compound & symmetry & system & method & electron affinity (EA) [eV] \\
\hline
rhombohedral RhAl3S6(11-20) & R-3 & 6.0 Å film & DFT (PBEsol) & 5.57 \\